First-principles data

According to DFT-r2SCAN, BiSbTeSe2 (R3m, No. 160) has a net spin moment of 0.0 μ_B/atom.

At the DFT-r2SCAN level, delafossite AgRhO2 shows a mean atomic volume of 13 Å³/atom.

At the r2SCAN+U level, Cu2ZnTi2Ta2O12 (Pnnn, No. 48) shows a calculated lowest direct bandgap of 2.09 eV.

At the r2SCAN+rVV10 level, MgRhBi (Pnma, No. 62) shows a density ρ of 8.95 g/cc, an energy relative to competing phases of 133 meV per atom, a cohesive energy of the solid of 3.63 eV atom⁻¹ and a total DOS at the Fermi energy of 0.52 per eV per atom.

At the Boltzmann equation in PET-MAD, on a structure that the potential relaxed and DFT didn't level, CaO (Fm-3m, No. 225) (temperature: 300, grain: 20) shows a MLIP-BTE fraction of phonon thermal conductivity arising from intermode tunneling at 300 K of 0.52 %, a relative weight of the four-phonon channel in the scattering of phonons that carry heat, from MLIP-based Boltzmann transport at 300 K of 11.1 %, a phonon mean free path at which the normalized cumulative κL reaches 0.5 (BTE with an MLFF, T = 300 K) of 29.1 nm, a lattice thermal conductivity along the a axis at 300 K from the Boltzmann transport equation with a machine learning interatomic potential of 26.12 W/m·K, a lattice thermal conductivity along the b axis at 300 K from the Boltzmann transport equation with a machine-learning potential of 26.12 W/m·K and a κL along c at 300 K (MLIP-BTE) of 26.12 W/m·K. Measurements on CaO (rock salt, Fm-3m) find a thermal conductivity of 29 W/(m K) (293 K).

According to DFT-r2SCAN, PtAlSi (F-43m, No. 216) has a difference in reflectivity between polarization directions at a wavelength of 800 nm of 0 points.

At the DFT-r2SCAN level, Na3Li3Fe2F12 (Ia-3d) shows a modulus of rigidity of 25 GPa and a Young modulus of 64 GPa.

At the DFT-r2SCAN level, NiZn2 (Cmmm, No. 65) shows a mean atomic volume of 12 Å³/atom.

According to DFT-PBEsol, Co2Ti10N5I3 (P-4m2) (wavelength: 555, thickness: 200) has a minimum ħω_p over polarizations of 0.03 eV, a second-largest principal plasma energy ħω_p as a fraction of the largest of 0.99, a reflectivity at 555 nm of 30 %, a quasi-static Q_LSPR (−ε1/ε2) at 555 nm of 0.00, a CIE L* of 65 and an a* (redness/greenness) of 15.

At the r2SCANh level, Cs2LuGaO4 (Cmc2_1, No. 36) shows a calculated Eg of 4.4 eV.

According to HSE06 with independent particles, SiSe (P63mc) (wavelength: 248) has a HSE06 absorption coefficient at 248 nm of 83.56 per μm and an ε∞ (HSE06-IPA) of 5.88.

According to DFT-r2SCAN, La2RuIrB2 (P2_1, No. 4) has a ρ(300 K) of 116 μΩ cm.